Calculated properties

rev-vdW-DF2 gives NH2NH adsorbed on Mo(110) precovered with 2.3 (EtCp) per nm² (1.75 nm² cell) a shortest bond from adsorbate N to surface Mo of 2.13 Å, a N-H bond length within the adsorbate of 1.03 Å and a N-N bond length within the adsorbate of 1.46 Å. HSE06 hybrid DFT predicts that Hf on In's site in InAlP2 (space group P-4m2) (remark: spin-orbit coupling matters here, and is left out; less sure for a partly filled d or f shell; this method missed its lab check) has a transition level above valence band (+1/0) of 1.77 eV and a transition level below conduction band (+1/0) of 0.50 eV. LC-ωPBE gives regular Si-O bond near the a-Al2O3/a-SiO2 interface (0.4 Å into the amorphous Al2O3 from interface 1, total charge 0, reaction: among the atoms of Si-O + a free H atom, a step that breaks Al-O, Al-O and Al-O and forms Al-O and O-H) (remark: one path at one site in one model; a more direct path may be much lower; not checked against measurements) an energy of the transition state relative to the neutral site alone and a free H atom of 2.16 eV. r2SCAN+rVV10 predicts that a surface Zn atom (bonded to 4 O; 1.4 Å below the adsorbate-free surface's top heavy atom) beside the adsorbed product of the step OH* + NH3 → NH2* + H2O on hydroxyl-terminated wurtzite ZnO(0001) with bridging OH at a surface density of 5.6 nm⁻² (coverage 0.92 per nm²) (remark: the slab has an unscreened polarization field; the product may have lower forms) has a shortest bond length Zn-O of 1.95 Å and a longest bond length Zn-O of 2.15 Å. RPBE//r2SCAN+rVV10 gives the etch step (*Si)2(*SiH)Si(NH2) + HBr(g) → (*Si)2(*SiH)SiBr + NH3(g) (HBr replacing NH2) on silicon (100)-(2×1) surface whose dimers each carry one NH2 and one H, with NH2 always on the same side of the row (1.18 nm² cell) (remark: not checked against measurements) a reaction energy (from the separated reactants to the separated products) of -0.75 eV, a reaction energy (from the separated reactants to the adsorbed products, before desorption) of -0.44 eV and a desorption energy of the gaseous product of -0.31 eV. r2SCAN meta-GGA predicts that an O atom (bonded to 3 Ga; 2.32 Å from the defect) at interstitial H (charge -1; as H on metal; nearest metals Ga at 1.6 Å, Ga at 1.8 Å, Zn at 2.8 Å, Ga at 3.1 Å and In at 3.2 Å) in a-InGaZnO (In:Ga:Zn = 1:4:1) (remark: not checked against measurements; a learned potential made the glass; usually not the lowest form at this charge; without the cell's charged background, about 0.2 eV higher per unit of positive charge; with the core hole its sign may differ) has an initial-state O 1s binding-energy shift (relative to its element's mean in the defect-free film) of 0.69 eV and an initial-state O 1s binding-energy shift (relative to the same atom without the defect) of -0.08 eV. HSE06 hybrid DFT gives an Ar interstitial defect in cubic La2O3 (remark: the guest may have taken a host atom's site) a distance from the Ar atom to its nearest neighbour, O (charge +2) of 2.73 Å. r2SCAN meta-GGA gives Si2N2O (space group Cmc2_1) (sinoite structure, axes c < b < a, in tension along [100], other stresses relaxed) (remark: past the first instability in r2SCAN) a stiffness of the softest long-wavelength acoustic wave (at 30% tensile strain) of 27.4 GPa. r2SCAN meta-GGA gives Al-site La in AuAl2 (space group Fm-3m) (rich limits set by the pure elements or spontaneous vacancies, ignoring other compounds) (remark: not checked against measurements) a solution energy (Au-rich, La from bulk La) of 1.09 eV and a solution energy (Al-rich, La from bulk La) of 1.81 eV. HSE06-D3(BJ)//r2SCAN+rVV10 gives the ligand transfer F* + Al(CH3)3 → CH3* + AlF(CH3)2, which hands CH3 to a top Hf atom (originally bonded to 5 F and 3 O; already with 2 CH3 in place of as many F) on HfO2(-111) (monoclinic, fluorinated surface, 18.3 F/nm²) (1.31 nm² cell) (remark: not checked against measurements; the starting surface has a lower form; the surface is metastable, as it has a lower form) an adsorption energy before reaction (negative if bound) of -0.91 eV. transition-state theory on r2SCAN+rVV10 gives a lone Fe adatom on the dehydroxylated, siloxane-reconstructed α-quartz SiO2(0001) surface (remark: this method missed its lab check on barriers; a lower route may have been missed; the prefactor is assumed, and may be tenfold off) a rate per path of hopping in the easiest direction (25 °C) of 3.4e+10 s⁻¹ and a rate per path of hopping in the easiest direction (100 °C) of 1.2e+11 s⁻¹. transition-state theory with Eckart tunneling on PBE0-D3(BJ)//ωB97X-D3(BJ) gives the gas-phase reaction RuCp2 + Si(OCH3)(OSiH3)3 → Ru(CH3O)Cp + Si(OSiH3)3(cyclo[CHCHCHCHCH]) (second reactant: a molecular model of a methoxy group; surface modeled: silica) (remark: not checked against measurements; another of the model's groups binds in the highest saddle, which may lie too low; a lower saddle may exist) a log10 of the rate constant in cm³ molecule⁻¹ s⁻¹ (100 °C, high-pressure limit) of -59.4, a log10 of the rate constant in cm³ molecule⁻¹ s⁻¹ (200 °C, high-pressure limit) of -50.5, a log10 of the rate constant in cm³ molecule⁻¹ s⁻¹ (300 °C, high-pressure limit) of -44.6 and a log10 of the rate constant in cm³ molecule⁻¹ s⁻¹ (400 °C, high-pressure limit) of -40.3. r2SCAN+rVV10 gives a loss peak (mostly the scissor of NH2 bonded to Hf and Si) in the infrared difference spectrum (after less before, reacting groups only, field normal to the surface, 20 cm-1 line width) of the step N-Hf(NH2)(NMe2)2* + NH3 → N-Hf(NH2)2(NMe2)* + HNMe2 (earlier: Hf(NMe2)4 binds at N-H and loses NMe2 as HNMe2, then NH3 replaces the grafted group's NMe2 with NH2, releasing HNMe2) on β-Si3N4(0001) with surface densities of 6.0 nm⁻² for NH2 and 6.0 nm⁻² for NH (1.5 nm² cell) (remark: such values missed their lab check in r2SCAN+rVV10; the product may have lower forms) a harmonic wavenumber of 1580 cm-1. PBE0-D3(BJ) on a saddle from the learned potential OrbMol-v2 predicts that the ligand-exchange pathway from HfI4 + Al(C2H5)3 to Hf(C2H5)I3 + Al(C2H5)2I in the gas phase (remark: not checked against measurements; DFT didn't confirm this saddle) has a transition-state electronic energy relative to the separated reactants (singlet path, step 2 of 2) of -59.1 kJ/mol. DD-r2SCAN gives O-site N in monoclinic ZrO2 (space group P2_1/c) (on the O site with 3 Zr neighbours at a mean 2.09 Å, net spin 1 μB at charge +2 and 0 μB at charge +1, in a metastable form at charge +1) (remark: it has rearranged away from the named sites; one charge is never the lowest (negative U); such values missed their lab check) a vertical emission energy if radiative (electron capture at charge +2) of 2.09 eV and a vertical photoionization energy (electron release from charge +1) of 5.18 eV. rev-vdW-DF2 predicts that Ir(CH2CHCH2)(CO)3* dissociation to Ir(CO)3* + CH2CHCH2* on CH2CHCH2-precovered Ir(111) (3.1 CH2CHCH2 nm⁻²) (1.61 nm² cell) (remark: this method missed its lab check on clean surfaces' barriers; the barrier may be far too high, as the path may not begin at the reactant's lowest pose) has an energy of the transition state relative to the gas-phase reactant of -2.29 eV. optB86b-vdW on r2SCAN geometries predicts that Co diffusing by the vacancy mechanism in ScAl (space group Pm-3m) (on Sc's site, paired with a vacancy of Sc, rich limits set by the pure elements or spontaneous vacancies, ignoring other compounds) (remark: the same calculation in r2SCAN missed its lab check; the whole cell distorts, so it may depend on the cell's size; may not be converged with the cell's size; diffusion in real samples may be far faster) has an activation energy of diffusion with equilibrium vacancies (Sc-rich) of 2.40 eV and an activation energy of diffusion with equilibrium vacancies (Al-rich) of 1.45 eV. RPBE at r2SCAN's lattice predicts that a complex of As-site Si and As-site Te in zinc-blende GaAs (space group F-43m) (charge 0, Cs symmetry, local vibrational mode: the 3rd highest of 3, mainly a stretch of Ga-Si) has a harmonic wavenumber (64-site cell, one k-point) of 379 cm-1. RPBE on r2SCAN geometries gives Au on Ni's site in NiSi2 (space group Fm-3m) (rich limits set by the pure elements or spontaneous vacancies, ignoring other compounds) (remark: not checked against measurements) a solution energy (Ni-rich, Au from bulk Au) of 2.39 eV and a solution energy (Si-rich, Au from bulk Au) of 1.45 eV. optB88-vdW//rev-vdW-DF2 gives the SiH3–H bond-breaking step SiH4* → SiH3* + H* on Si-terminated t-MoSi2(112) with 4.0 PF3 nm⁻² preadsorbed (1.24 nm² cell) (remark: the same calculation in rev-vdW-DF2 missed its lab check on clean surfaces' barriers; the surface itself rearranges; the layer rearranges into a lower form than its reference; an adsorbed state may be short-lived; the layer has a lower arrangement that the search missed; counts from the reactant's rearranged layer; the top may be too high, as its layer is in a higher form than the reactant's; the search may have missed a lower arrangement of the layer) an activation barrier from the adsorbed reactant of 0.98 eV. HSE06 hybrid DFT gives a complex of Ga-site B and Ga-site Mn in alpha-GaN (charge +2, spin 1, about Cs symmetry, nucleus: N with 1 Mn at 1.69 Å and 2 Ga at 2.00 Å, 1.69 Å from the atom with the most spin) an isotropic ¹⁴N hyperfine coupling a of -4.07 MHz, an axial ¹⁴N hyperfine coupling b (A∥ = a + 2b) of -1.89 MHz, a quadrupole coupling eQVzz/h of ¹⁴N of 0.90 MHz, a field-gradient asymmetry η of 0.03, a net spin on the atom (in its Voronoi cell) of -0.087 electrons and a net s spin on the atom (in its PAW sphere) of -0.005 electrons. DD-r2SCAN gives a complex of C-site P and a C interstitial in 4H-SiC (space group P6_3mc) (on the quasi-cubic site of C, net spin 1 μB at charge +2 and 0 μB at charge +1, in a metastable form at charge +1) (remark: the pair isn't bound at some charges; such values missed their lab check) a vertical emission energy if radiative (electron capture at charge +2) of 1.64 eV, a vertical photoionization energy (electron release from charge +1) of 2.72 eV, a vertical emission energy if radiative (hole capture at charge +1) of 0.78 eV and a vertical photoionization energy (hole release from charge +2) of 1.86 eV. r2SCAN with a full core hole gives an O atom (neighbours Ga at 1.94 Å (which has 4 O), Ga at 2.00 Å (4 O), In at 2.16 Å (6 O), In at 2.52 Å (6 O); 1.98 Å from the defect) at an O vacancy (charge 0; the missing O was bonded to 1 In and 2 Ga; nearest metals In at 1.6 Å, Ga at 1.8 Å, Ga at 2.1 Å, In at 2.9 Å and In at 3.6 Å) in amorphous In-Ga-Zn oxide (In:Ga:Zn = 2:3:1) (remark: such values missed their lab check; a learned potential made the glass) a shift of the onset of the O K-edge absorption (relative to the same atom without the defect) of 0.05 eV and a shift of the centroid of the O K-edge absorption (relative to the same atom without the defect) of 0.09 eV. HSE06 ΔSCF on r2SCAN geometries predicts that an O atom (neighbours Ga at 1.82 Å (which has 4 O), Ga at 1.89 Å (4 O), Ga at 1.91 Å (4 O); 2.5 Å from the defect) at an O vacancy (charge +2; the missing O was bonded to 2 Ga and 2 Zn; nearest metals Zn at 2.1 Å, Ga at 2.2 Å, Ga at 2.5 Å, Zn at 2.6 Å and Zn at 3.1 Å) in amorphous Ga-Zn-O with Ga:Zn = 1:2 (remark: not checked against measurements; a learned potential made the glass; includes a lasting rearrangement of the glass; without the cell's charged background, about 0.2 eV higher per unit of positive charge) has a core-level O 1s binding-energy shift (relative to its element's mean in the defect-free film) of 1.08 eV. PBEsol ΔSCF on r2SCAN+rVV10 geometries predicts that a C atom (bonded to H, 2 C and Ru; one of 6 alike) of intact adsorbed Ru(EtCp)2 on bare cubic TaN(100), distorted (coverage 0.65 per nm²) (remark: its lab check passed, but had no case like this; the thin slab distorts; the surface is metastable, as it has a lower form; a lower magnetic state wasn't used; partly dissociated, with a bond stretched by over 18%; the slab is probably too thin, so it may be 0.4 eV off; a bond of the surface opens; a charge-transfer final state, so the main line may lie higher) has a core-level C 1s binding energy (from the Fermi level, calibrated to one measured line) of 284.61 eV. r2SCAN on r2SCAN+rVV10 geometries predicts that a surface Cu atom (bonded to 8 Cu, and to N of the adsorbate; level with the adsorbate-free surface's top heavy atom; one of 4 alike) beside reacted NF3 (split into FN (on Cu) and 2 × F (on Cu)) on bare Cu(100) (coverage 0.99 per nm²) (remark: other products may be lower) has a Bader charge of Cu (ground state) of 0.25 e and a Bader charge of Cu (with the core hole, counting its charge) of 0.71 e. r2SCAN+rVV10 predicts that the short-circuited NiAl(001)/wz-Zn0.67Mg0.33O(0001)/NiAl(001) heterostructure with each electrode terminated by its Ni plane (8 cation planes thick, ordered alloy with zigzag chains of the rarer cation, CsCl-type NiAl strained to fit the film, abrupt single-domain model, planes counted from the interface that the polarization points away from) (remark: not checked against measurements) has an out-of-plane polar cation-anion offset in cation plane 7 of 0.61 Å and an out-of-plane polar cation-anion offset in cation plane 8 of 0.69 Å. PBEsol ΔSCF on r2SCAN+rVV10 geometries gives an F atom (bonded to C) of intact adsorbed CF2 on Ru(0001) slab with an ordered (2×2) overlayer of O adatoms in threefold hcp positions (¼ monolayer) (coverage 0.99 per nm²) (remark: its lab check passed, but had no case like this; at best metastable, as a reacted form is lower) a core-level F 1s binding energy (from the Fermi level, calibrated to one measured line) of 685.91 eV. a collision-limit estimate on ωB97M(2)//PBE0-D3(BJ) gives the gas-phase reaction W(CO)5(PH3) → W(CO)5 + PH3 (remark: not checked against measurements) a log10 of an upper bound on the high-pressure rate constant in s⁻¹ (200 °C) of -1.5, a log10 of an upper bound on the high-pressure rate constant in s⁻¹ (300 °C) of 1.9 and a log10 of an upper bound on the high-pressure rate constant in s⁻¹ (400 °C) of 4.2. PBEsol ΔSCF on r2SCAN geometries predicts that a complex of Al-site Ca and a vacant Al site in sapphire (Al2O3) (charge -2, atom: Al with 6 O at 1.82 to 2.35 Å, 3.7 Å from the defect) (remark: such values missed their lab check, which had only other elements) has a core-level Al 2p binding-energy shift (relative to the perfect crystal) of 0.06 eV. rev-vdW-DF2 predicts that O at the coincidence interface of Mo(110) with two sheets of graphene (one solute atom per 1.12 nm², matched at 16:22 surface cells, rotated by 6.2°, graphene strained by -0.1% and -2.6%) (remark: the same calculation in r2SCAN missed its lab check; an idealized interface, with no sites tried inside the graphene) has a Rice-Wang change in the work of separation per solute atom (negative if embrittling) (solute on the graphene fracture surface) of 4.02 eV. ωB97M-V/SMD//B3LYP-D4 with no outer waters predicts that the aqueous conversion of [Ca(C2H3O2)(OH)(H2O)4] (distorted capped octahedral, singlet, ligand bound by 2 carboxyl O) to [Ca(C2H3O2)(OH)(H2O)5] (capped trigonal prismatic, singlet, ligand bound by 1 carboxyl O) (balanced by liquid water; ligand, in any protonation state: acetate) (remark: not checked against measurements) has a standard Gibbs energy change at 25 °C of 7.4 kJ/mol.